Computed values

harmonic transition-state theory on optB88-vdW//rev-vdW-DF2 run on dissociation of adsorbed Ir(CH2CHCH2)3 into adsorbed Ir(CH2CHCH2)2(CH2CCH2) and H on H-precovered Ir(211) (5.5 H atoms per nm²), supercell area of 1.82 nm² (remark: the same calculation in rev-vdW-DF2 missed its lab check on clean surfaces' barriers; may be too fast, as any rise to the separated fragments isn't counted) finished: base-10 logarithm of the forward reaction rate constant in s⁻¹ at 200 °C = 6.6, base-10 logarithm of the forward reaction rate constant in s⁻¹ at 300 °C = 7.6, base-10 logarithm of the forward reaction rate constant in s⁻¹ at 400 °C = 8.3
harmonic transition-state theory on optB88-vdW//rev-vdW-DF2 run on reaction of adsorbed HF with adsorbed O to form adsorbed OH and adsorbed F on rhodium (100) (remark: the same calculation in rev-vdW-DF2 missed its lab check on barriers; a lower minimum lies just before the saddle; the saddle is mainly another motion than the bond's breaking) finished: log10 of the forward rate constant in site⁻¹ s⁻¹ at 200 °C and unit coverages = 11.4, log10 of the forward rate constant in site⁻¹ s⁻¹ at 300 °C and unit coverages = 11.3, log10 of the forward rate constant in site⁻¹ s⁻¹ at 400 °C and unit coverages = 11.2
harmonic transition-state theory on r2SCAN+rVV10//rev-vdW-DF2 run on reaction SiBr* → Br* + Si* on Si-terminated Mo5Si3(110) (remark: the same calculation in rev-vdW-DF2 missed its lab check on barriers) finished: base-10 logarithm of the forward reaction rate constant in s⁻¹ at 200 °C = 2.9, base-10 logarithm of the forward reaction rate constant in s⁻¹ at 300 °C = 4.6, base-10 logarithm of the forward reaction rate constant in s⁻¹ at 400 °C = 5.8, log10 kb (s⁻¹ per site, unit coverages) at 300 °C = 2.4
harmonic transition-state theory on RPBE//rev-vdW-DF2 run on Al(N,N'-diisopropylacetamidinate)(C2H5)2* → Al(C2H5)2* + N,N'-diisopropylacetamidinate* on Al-terminated Ni2Al3(10-11), iPr-amd: N,N'-diisopropylacetamidinate (remark: no saddle was found on the path; the reactant is unbound in this method, so this means little) finished: base-10 logarithm of the forward reaction rate constant in s⁻¹ at 200 °C = 10.5, base-10 logarithm of the forward reaction rate constant in s⁻¹ at 300 °C = 11.3, base-10 logarithm of the forward reaction rate constant in s⁻¹ at 400 °C = 12.0
harmonic transition-state theory on RPBE//rev-vdW-DF2 run on bond cleavage in adsorbed CH3OH yielding CH2OH* + H* on the Mo/Si termination of tetragonal MoSi2(110) (remark: the barrier may be too low, as DFT didn't follow the whole path) finished: base-10 logarithm of the forward reaction rate constant in s⁻¹ at 200 °C = 0.1, base-10 logarithm of the forward reaction rate constant in s⁻¹ at 300 °C = 2.3, base-10 logarithm of the forward reaction rate constant in s⁻¹ at 400 °C = 3.8, log10 kb (s⁻¹ per site, unit coverages) at 300 °C = 7.5, log10 of the reactive sticking coefficient at 300 °C = -12.0
harmonic transition-state theory on optB88-vdW//rev-vdW-DF2 run on the reaction SiH2I2* → SiHI2* + H* on Si-terminated Mo3Si(110) precovered with 17.0 O per nm², 1.35 nm² cell (remark: the same calculation in rev-vdW-DF2 missed its lab check on clean surfaces' barriers; the surface itself rearranges; the layer rearranges into a lower form than its reference; it may split as it lands; the layer has a lower arrangement that the search missed; the barrier may be too high, as the path starts above the reactants' lowest state; the saddle has no imaginary mode on a rigid slab; counts from the reactant's rearranged layer; the top may be too high, as its layer is in a higher form than the reactant's; the search may have missed a lower arrangement of the layer; may include a further rebuilding of the surface; the saddle is mainly another motion than the bond's breaking) finished: base-10 logarithm of the forward reaction rate constant in s⁻¹ at 200 °C = -1.3, base-10 logarithm of the forward reaction rate constant in s⁻¹ at 300 °C = 1.1, base-10 logarithm of the forward reaction rate constant in s⁻¹ at 400 °C = 2.7
harmonic transition-state theory on r2SCAN+rVV10//rev-vdW-DF2 run on reaction Co(CO)4* + O* → Co(CO)3* + CO2* on the Co(0001) surface (remark: the same calculation in rev-vdW-DF2 missed its lab check on barriers; a ligand is bound by another atom than usual; its magnetic state may differ from rev-vdW-DF2's; a lower path, on which other bonds change too, may exist; only an estimate, as no saddle converged) finished: log10 of the forward rate constant in site⁻¹ s⁻¹ at 200 °C and unit coverages = -7.2, log10 of the forward rate constant in site⁻¹ s⁻¹ at 300 °C and unit coverages = -3.6, log10 of the forward rate constant in site⁻¹ s⁻¹ at 400 °C and unit coverages = -1.1, log10 kb (s⁻¹ per site, unit coverages) at 300 °C = 1.8
harmonic transition-state theory on RPBE//rev-vdW-DF2 run on elementary step Zn(C2H5)F* + * → Zn(C2H5)* + F* on Pt(111) finished: base-10 logarithm of the forward reaction rate constant in s⁻¹ at 200 °C = 10.7, base-10 logarithm of the forward reaction rate constant in s⁻¹ at 300 °C = 11.0, base-10 logarithm of the forward reaction rate constant in s⁻¹ at 400 °C = 11.3, log10 kb (s⁻¹ per site, unit coverages) at 300 °C = 12.2, log10 of the reactive sticking coefficient at 300 °C = -3.8